PBEsol predicts that Li2CuP (F-43m) (remark: doubtful: two programs disagree under PBEsol) has an average κ_L at 300 K of 2.752 W m-1 K-1 and a Tr(κ_L)/3 at 300 K with zero isotopic mass variance of 2.790 W m-1 K-1.
PET-OMat-S (machine-learned potential) gives BaSrAlTaO₆ (F4̄3m, cubic) an average κ_L at 300 K of 5.364 W m-1 K-1 and a Tr(κ_L)/3 at 300 K with zero isotopic mass variance of 5.375 W m-1 K-1.